Simulation summary

2H-tungsten(IV) selenide, La(W) by HSE -> nearest-neighbour distance dNN of La (neighbour: Se), charge 0 2.79 Å, off-center displacement of La (charge state 0) 0.01 Å, nearest-neighbour distance dNN of La (neighbour: Se), charge -2 2.77 Å, off-center displacement of La (charge state -2) 0.00 Å, nearest-neighbour distance dNN of La (neighbour: Se), charge -3 2.77 Å, off-center displacement of La (charge state -3) 0.03 Å